DFT results

According to PBEsol+D3(BJ), Ga substituting for Zn in Mg2ZnSb2 (P3m1) (1 in 9) (remark: doubtful: it includes the strain energy of another functional's geometry) has a substitution energy of 0.12 eV.

At the r²SCAN+rVV10 level, Ir substituting for Pt (site 2 of 2) in D022 VPt3 (I4/mmm) (1 in 24) (remark: doubtful: it includes the strain energy of another functional's geometry) shows a substitution energy of 0.38 eV.

According to MACE-MPA-0 (machine-learned potential), Na substituting for Ge in Hf3Ge2 (P4/mbm) (1 in 12) has a substitution energy of 4.37 eV.

At the r²SCAN+rVV10 level, Rh at the Fe position in isoferroplatinum (FePt3) (1 in every 8 substituted) (remark: not the ground state; doubtful: it includes the strain energy of another functional's geometry) shows a substitution energy of 1.04 eV.

At the r²SCAN+D4 level, Bi substituting for Te (next to 3 Cd and 1 Mg) in MgCd3S3Te (Cm) (1 in 4) (remark: doubtful: it includes the strain energy of another functional's geometry) shows a substitution energy of 2.10 eV.

At the HSE level, Si at the Mg position in spinel Mg2VO4 (1 in every 8 substituted) shows a substitution energy of 0.17 eV.

According to r²SCAN+D3(BJ), Br at the S position (site 1 of 5) in 15R-zinc sulfide (R3m, No. 160) (1 in every 15 substituted) has a substitution energy of 2.59 eV.

At the BEEF-vdW level, Ge at the S position in 2H-tungsten disulfide (P63/mmc, No. 194) (1 in every 16 substituted) (remark: doubtful: it relaxed to a cell whose proportions differ from the given one's by over 8%) shows a substitution energy of 3.38 eV.

At the PET-OMat-S (machine-learned potential) level, Pb substituting for Al (site 1 of 5) in In2Al5As6Sb (Cm) (1 in 10) shows a substitution energy of 1.50 eV.

At the r²SCAN level, Ta at the Hf position (site 1 of 3) in Hf3Ti2Se9Te (P3m1, No. 156) (1 in every 9 substituted) (remark: doubtful: it includes the strain energy of another functional's geometry) shows a substitution energy of 2.23 eV.

At the HSE level, Sc at the Ni position in fluorite-type nickel disilicide (1 in every 8 substituted) shows a substitution energy of 2.61 eV.

At the r²SCAN+SOC level, Cd at the Ru position in TiSi2-type RuAl2 (1 in every 8 substituted) (remark: doubtful: it includes the strain energy of another functional's geometry) shows a substitution energy of 4.65 eV.

At the r²SCAN level, Pt at the Rh position in Ir4Rh (C2/m, No. 12) (1 in every 6 substituted) shows a substitution energy of 0.34 eV.

At the rev-vdW-DF2 level, N at the S position (site 2 of 3) in Ta2PdS6 (C2/m, No. 12) (1 in every 18 substituted) (remark: doubtful: it includes the strain energy of another functional's geometry) shows a substitution energy of 1.84 eV.

According to r²SCAN, I at the Te position (next to 4 Tl and 2 Zr) in Tl4ZrTe4 (C2/m, No. 12) (1 in every 12 substituted) has a substitution energy of -0.11 eV.

According to GGA-PBEsol, Si at the Al position (next to 6 Al, 2 Cu and 6 Ni) in CoNi3Cu2Al6 (Amm2, No. 38) (1 in every 12 substituted) has a substitution energy of 0.34 eV.